Simulation summary

RPBE//rev-vdW-DF2 run on reaction HCOOH* → COOH* + H* on Rh(211) precovered with 1.7 hfac per nm², 1.78 nm² cell, hfac: hexafluoroacetylacetonate (remark: the layer has a lower arrangement that the search missed; the search may have missed a lower arrangement of the layer; the saddle is mainly another motion than the bond's breaking) finished: intrinsic activation energy of the surface step, from the adsorbed reactant = 0.64 eV, Ea,rev (from separately adsorbed products) = 1.26 eV
r2SCAN run on amorphous Ga-Zn oxide (Ga:Zn = 1:2), Zn atom (bonded to 5 O; 3.16 Å from the defect) at an O vacancy holding one H (charge -1; as H on metal; the missing O was bonded to 1 Ga and 3 Zn; nearest metals Zn at 1.3 Å, Ga at 1.7 Å, Zn at 2.0 Å, Zn at 2.1 Å and Zn at 3.2 Å) (remark: not checked against measurements; a learned potential made the glass; it may ionize in a larger cell; metals trap two of the electrons, and in HSE06 such forms are almost never as stable as charge +1; without the cell's charged background, about 0.2 eV higher per unit of positive charge; with the core hole its sign may differ) finished: initial-state Zn 1s binding energy relative to the average for zinc in the defect-free film = -0.43 eV, ΔEB(Zn 1s, initial state) with respect to the same site in the defect-free cell = 0.10 eV
r2SCAN+rVV10 run on TiN(111) slab with a full monolayer of NH at the lattice sites of the next N layer, band of the Mo-Cl stretch of Cl bonded to Mo (mixed with the antisymmetric Ti-N stretch of N bonded to Mo and three Ti; one mode per cell) at the reacting site after the step N-H* + MoO2Cl2 → N-MoO2Cl* + HCl, cell area 0.9 nm² (remark: an idealized termination; the product may have lower forms) finished: mean bond distance of the stretching bonds = 2.313 Å, Cartesian spring constant between the bonded atoms along the internuclear axis = 12.5 eV/Å², fraction of the band's vibrational character from the assigned motion = 56 %
HSE06 on r2SCAN geometries run on a-In–Ga–Zn–O with cation ratio In:Ga:Zn = 2:1:1, O atom (bonded to 2 In, 1 Ga and 1 Zn; 3.38 Å from the defect) at interstitial H (charge -1; as H on metal; nearest metals Ga at 1.6 Å, In at 2.6 Å, Ga at 2.7 Å, Zn at 2.7 Å and Ga at 2.8 Å) (remark: such values missed their lab check; a learned potential made the glass; usually not the lowest form at this charge; the sign means little, as η is near 1) finished: C_Q(¹⁷O) = 2.87 MHz